According to DFT (PBEsol), O-deficient, Nd-doped monoclinic ZrO$_2$ (P21/c), 6.25% of cation sites holding Nd and 1.56% of O sites empty for charge neutrality (film constrained in plane to the (111) net of the polar phase, biaxially strained by +2%, own lowest-energy orientation, alloy modeled by one Zr$_{30}$Nd$_2$O$_{63}$ SQS) (remark: not checked against measurements) has a mean static permittivity (at fixed strain) of 22.5, a static permittivity normal to the film (at fixed strain, with its long axis at about 55° to the film's normal, its twofold axis at about 55° to the film's normal and the normal within its obtuse angle) of 22.8, a mean optical permittivity of 5.42, a lowest principal static permittivity (at fixed strain) of 19.2, a middle principal static permittivity (at fixed strain) of 23.4 and a highest principal static permittivity (at fixed strain) of 24.9.